ZrO2 (monoclinic, (001) orientation) on SiO2 (amorphous), Zr atom (bonded to 7 O at 2.06 to 2.25 Å; 6.3 Å into the monoclinic ZrO2 from the interface) in a stack; hybrid DFT (HSE06) (remark: one small model of the interface); IAO-derived net atomic charge q(Zr) in the ground state 1.59 e